First-principles data

Formula  Symmetry  Functional  Remark  Result
ZrNbFe2  Fm-3m  DFT (r2SCAN)  -  real permittivity ε′ at 633 nm 2.4; imaginary part of the relative permittivity at 633 nm 29
TlPF6  R-3m  r²SCAN shifted to the HSE06 gap+SOC  -  long-wavelength index of refraction 1.53; ion-clamped dielectric constant 2.34; 589 nm refractive index 1.54; long-wavelength birefringence 0.001; optical anisotropy Δn (589 nm) 0.001; Abbe number (ν_d) 53
Na2Li2NiTeO6  C2  r²SCAN+U  -  average volume per atom 10.4 Å^3/atom
monoclinic CaCuGe₂O₆  P2₁/c  DFT (r2SCAN)  -  stiffness coefficient c44 56.7 GPa; stiffness coefficient c55 38.5 GPa; stiffness coefficient c66 58.1 GPa; stiffness coefficient c15 -24.2 GPa; stiffness coefficient c25 9.4 GPa; stiffness coefficient c35 -28.0 GPa
cubic La₃Mg  Pm3̄m  DFT (r2SCAN)  -  average volume per atom 33.8 Å^3/atom
La6Ge2PS3  C2/m  r²SCAN+rVV10  -  interband ε_2 at 3 eV 7.4; interband ε_2 at 5 eV 6.9
orthorhombic YCo₂CP  Cmcm  DFT (r2SCAN)  -  average Bader volume of Y 12.9 Å^3; average Bader volume of Co 10.9 Å^3; average Bader volume of C 11.9 Å^3; average Bader volume of P 16.0 Å^3
monoclinic LaCu₂In₂  C2/m  DFT (r2SCAN)  -  compression modulus 74 GPa
rhombohedral NpZr₃N₆  R3̄  DFT (r2SCAN)  -  modulus of rigidity 84.3 GPa; Young's modulus E 223 GPa; Poisson's ratio 0.32; density 7.36 g/cm³; bulk modulus 211 GPa; elastic anisotropy index Aᵁ 0.37
SrPdSn  C2/m  DFT (r2SCAN)  -  Pd–Sn nearest-neighbor distance 2.66 Å; Sr–Pd nearest-neighbor distance 2.96 Å
orthorhombic Hf₂Co₂In  Immm  DFT (r2SCAN)  metallic, and in good metals electrons carry most of the heat  B/G ratio 2.82; longitudinal wave velocity 4.23 km/s; speed of sound (transverse waves) 2.08 km/s; average sound velocity 2.33 km/s; θ_D 271 K; amorphous limit of the lattice thermal conductivity 0.71 W/m-K
Sr2PdAu4Sn3  P-4m2  DFT (r2SCAN)  -  number of electrons in occupied 5p states per Sn atom 3.2; E_F-referenced center of mass of the occupied Sn 5p partial DOS -2.98 eV